Calculated properties

transition-state theory on PBEsol with r2SCAN+rVV10's prefactor predicts that an isolated Pt adatom on clean wurtzite ZnO(10-10) (remark: the same calculation in r2SCAN+rVV10 missed its lab check on barriers; the adatom is metastable, as it's lower once it enters or rearranges the surface) has a rate per path of hopping in the easiest direction (25 °C) of 9.3e+06 s⁻¹, a rate per path of hopping in the easiest direction (100 °C) of 9.4e+07 s⁻¹, a rate per path of hopping in the easiest direction (250 °C) of 1.3e+09 s⁻¹ and a rate per path of hopping in the easiest direction (400 °C) of 5.6e+09 s⁻¹.
LAK on r2SCAN geometries gives an O atom (bonded to 3 In and 1 Ga; 2.99 Å from the defect) at an O vacancy (charge 0; the missing O was bonded to 4 In; nearest metals In at 1.7 Å, In at 1.9 Å, In at 2.3 Å, In at 2.4 Å and Ga at 3.5 Å) in non-crystalline In-Ga oxide of metal composition In:Ga = 2:1 (remark: such values missed their lab check; a learned potential made the glass; it may ionize in a larger cell) a quadrupole coupling C_Q of ¹⁷O of 3.41 MHz.
r2SCAN meta-GGA gives Cu impurity at the Σ9 (114)[1-10] symmetric tilt grain boundary in face-centered cubic Ir (preferred segregation site, areal solute density 1/1.25 nm⁻²) a shortest Cu-Ir distance from the solute of 2.57 Å, a Bader charge of the Cu solute of 0.36 e and a Voronoi volume of the Cu solute of 14.9 Å³.
optB88-vdW//rev-vdW-DF2 predicts that the reaction Mo(C6H6)2* → Mo(cyclo[CCHCHCHCHCH])(C6H6)* + H* on Mo(321) precovered with 1.2 C6H6 per nm² (periodic surface cell of 1.67 square nanometres) (remark: the same calculation in rev-vdW-DF2 missed its lab check on clean surfaces' barriers; the clean surface was searched harder than the layer; DFT didn't follow the whole path) has an energy of the transition state less that on the clean surface, both relative to the gas of 0.94 eV.